| Crystal | Space group | Theory | Total magnetic moment per atom [μB per atom] |
|---|---|---|---|
| Hf5Bi | P-62m | r²SCAN | 0.00 |